First-principles data

[MVS] Al₆Si₅ (space group No. 167), [0001] axis strained uniaxially by +2%: conduction-band effective mass = 0.48 m₀
[r²SCAN+D3(BJ)] montroydite (mercuric oxide), [100] axis strained uniaxially by +0.75%: conduction-band effective mass = 1.23 m₀
[rVV10] AsOF (space group No. 9), +3% biaxial strain parallel to (100), zero out-of-plane strain: conduction-band effective mass = 0.77 m₀
[r²SCAN+D3(BJ)] C₁₇H₁₀N₅O₈Se₄ (space group No. 2) (remark: doubtful): conduction-band effective mass = 5.25 m₀
[SG4] Ca3SnF2 (space group Cmcm), at 2 GPa (remark: doubtful): conduction-band effective mass = 0.45 m₀
[DFT (r2SCAN)] Sr₃In₃Ge₂NbO₁₄ (space group No. 150): conduction-band effective mass = 0.49 m₀
[MS1] SrCaY4O8 (space group F-43m): conduction-band effective mass = 0.46 m₀
[DFT (PBEsol)] hawleyite (cadmium sulfide), [110] axis strained uniaxially by +1%: conduction-band effective mass = 0.11 m₀; vs measured: unstrained CdS (P63mc): electron mass = 0.21 m_e (average weighted mass)
[SCAN] SrBiSbB2O7 (space group R3): conduction-band effective mass = 0.59 m₀
[MS0] ordered Sr₂Si₀.₅Ge₀.₅O₄ (space group No. 65): conduction-band effective mass = 0.44 m₀
[hybrid DFT (HSE06)] Be₃MgSe₄ (space group No. 215), biaxially strained by +3% in the (001) plane: conduction-band effective mass = 0.43 m₀
[DFT (PBEsol)] Pb5S2SeTe2 (space group R-3m): conduction-band effective mass = 0.12 m₀
[revTPSS] ordered Sc₀.₆In₀.₂Al₀.₂N (space group No. 160): conduction-band effective mass = 0.45 m₀
[DFT (r2SCAN)] Li7TaO6 (space group R3), -0.5% biaxial strain in the (10-10) plane (remark: doubtful): conduction-band effective mass = 2.65 m₀
[DFT (r2SCAN)] CdSrK₂Sb₂ (space group No. 115), lattice fixed to that of Rb₂SrCdSb₂: conduction-band effective mass = 0.13 m₀
[DFT (r2SCAN)] ordered W₀.₅Mo₀.₅S₁.₅Te₀.₅, 2D slab, biaxially strained in plane by +3.2%: conduction-band effective mass = 0.35 m₀
[HSE06+D3] tungsten diselenide (space group No. 187), under 4 GPa: conduction-band effective mass = 0.46 m₀
[rVV10] C₃H₅NTe₂ (space group No. 2), under 1 GPa: conduction-band effective mass = 1.00 m₀
[DFT (PBEsol)] AgRbC₂ (space group No. 131): conduction-band effective mass = 0.39 m₀
[DFT (PBEsol)] Cs2SiF6 (space group Fm-3m): conduction-band effective mass = 0.50 m₀
[DFT (LDA)] CsCl-type cesium bromide (space group No. 221): conduction-band effective mass = 0.50 m₀
[HSE06+D3] carbon disulfide (space group No. 60) (remark: doubtful): conduction-band effective mass = 1.52 m₀
[BEEF-vdW] NbTiSrNaO₆ (space group No. 216): conduction-band effective mass = 0.52 m₀
[MGGAC] InAlPAs (space group P3m1), +3% uniaxial strain along [1-100], other dimensions held (remark: doubtful): conduction-band effective mass = 0.37 m₀
[HSE06+D3] C₄H₃OsO₄P (space group No. 9): conduction-band effective mass = 3.53 m₀
[DFT (LDA)] C₁₄H₈Se₂ (space group No. 61) (remark: doubtful): conduction-band effective mass = 3.38 m₀
[DFT (LDA)] C₁₄H₁₄N₄O₆ (space group No. 2), under 1 GPa: conduction-band effective mass = 3.81 m₀
[DFT (r2SCAN)] Hf2GeSiO8 (space group P2/m): conduction-band effective mass = 0.47 m₀
[SCAN+rVV10] SrNiYTaO6 (space group F-43m): conduction-band effective mass = 0.71 m₀
[HSEsol] InBN₂ (space group No. 156), lattice fixed to that of GaBN₂: conduction-band effective mass = 0.37 m₀
[mBJ] IrCaNaH₆ (space group No. 129), biaxially strained by +0.8% in the (001) plane: conduction-band effective mass = 0.70 m₀
[HSE06+D3(BJ)] CH₃F₂NOS (space group No. 2), under 2 GPa: conduction-band effective mass = 1.05 m₀